First-principles data

formula	system	functional	remark	result
polar orthorhombic (Pca21) ZrO2 with Be on 3.12% of the cation sites and compensating vacancies on 1.56% of the O sites	(001)-oriented film, ε = 0% (biaxial), one Zr31BeO63 special quasirandom structure, monodomain, x1 along the long cell axis, x3 along P referenced to fluorite	PBEsol	not checked against measurements	piezoelectric constant d33,f of a clamped film (along its normal) -5.95 pm/V
polar orthorhombic (Pca21) ZrO2 with Al on 6.25% of the cation sites and compensating vacancies on 1.56% of the O sites	(001)-oriented film, ε = -2% (biaxial), one Zr30Al2O63 special quasirandom structure, monodomain, x1 along the long cell axis, x3 along P referenced to fluorite	r2SCAN	not checked against measurements; functionals disagree widely	piezoelectric constant d33,f of a clamped film (along its normal) -2.97 pm/V
polar orthorhombic (Pca21) Hf0.5Zr0.5O2 with Y on 6.25% of the cation sites and compensating vacancies on 1.56% of the O sites	(111) film at +3% biaxial strain, one quasi-random Hf15Zr15Y2O63 cell, single domain, axis 1 the long one and 3 along the polarization as counted from fluorite	r2SCAN	not checked against measurements; the polar phase is strongly distorted	piezoelectric constant d33,f of a clamped film (along its normal) 2.66 pm/V
polar orthorhombic (Pca21) HfO2 with Y on 6.25% of the cation sites and compensating vacancies on 1.56% of the O sites	(111)-oriented film, ε = +2% (biaxial), one Hf30Y2O63 special quasirandom structure, monodomain, x1 along the long cell axis, x3 along P referenced to fluorite	r2SCAN	not checked against measurements	piezoelectric constant d33,f of a clamped film (along its normal) -0.29 pm/V
w-AlN:La with La at 33.3% of cation sites	(0001)-oriented film at +3% biaxial strain, single Al32La16N48 special quasirandom structure, monodomain	PBEsol	the same calculation in r2SCAN+rVV10 missed its lab check	piezoelectric constant d33,f of a clamped film (along its normal) 7.70 pm/V
polar orthorhombic (Pca21) HfO2 with Al on 6.25% of the cation sites and compensating vacancies on 1.56% of the O sites	(001)-oriented film, ε = +1% (biaxial), one Hf30Al2O63 special quasirandom structure, monodomain, x1 along the long cell axis, x3 along P referenced to fluorite	r2SCAN	not checked against measurements	piezoelectric constant d33,f of a clamped film (along its normal) -3.79 pm/V
wurtzite AlN with Ca on 16.7% of the cation sites and Ti on 16.7% of the cation sites	(0001) film at +2% biaxial strain, one quasi-random Al32Ca8Ti8N48 cell, single domain	PBEsol	the same calculation in r2SCAN+rVV10 missed its lab check	piezoelectric constant d33,f of a clamped film (along its normal) 11.55 pm/V
polar orthorhombic Hf0.5Zr0.5O2 (space group 29) with a cation-site Ti fraction of 6.25%	(001)-oriented film, ε = +1% (biaxial), one Hf15Zr15Ti2O64 special quasirandom structure, monodomain, x1 along the long cell axis, x3 along P referenced to fluorite	r²SCAN+rVV10	not checked against measurements	piezoelectric constant d33,f of a clamped film (along its normal) -6.14 pm/V
polar orthorhombic (Pca21) Hf0.5Zr0.5O2 with Y on 12.5% of the cation sites and compensating vacancies on 3.12% of the O sites	(111)-oriented film, ε = +2% (biaxial), one Hf14Zr14Y4O62 special quasirandom structure, monodomain, x1 along the long cell axis, x3 along P referenced to fluorite	PBEsol	not checked against measurements; the polar phase is strongly distorted	piezoelectric constant d33,f of a clamped film (along its normal) 4.10 pm/V
w-GaN:B with B at 8.33% of cation sites	(0001)-oriented film at +1% biaxial strain, single Ga44B4N48 special quasirandom structure, monodomain	r²SCAN+rVV10	this method missed its lab check	piezoelectric constant d33,f of a clamped film (along its normal) 1.91 pm/V
ferroelectric orthorhombic (Pca2_1) Hf0.5Zr0.5O2 with 1.56% uncompensated oxygen vacancies (per O site)	(001)-oriented film, ε = -2% (biaxial), one Hf16Zr16O63 special quasirandom structure, monodomain, x1 along the long cell axis, x3 along P referenced to fluorite	PBEsol	not checked against measurements	piezoelectric constant d33,f of a clamped film (along its normal) -2.60 pm/V
ZrO2 in its polar orthorhombic Pca2₁ form with Ge replacing 12.5% of the cations, the dopants placed on neighbouring sites	fully relaxed Zr28Ge4O64 supercell, single-domain, x_1 along the long axis and x_3 along P, with P referenced to fluorite	LDA	not checked against measurements	piezoelectric constant d33,f of a clamped film (along c) -5.59 pm/V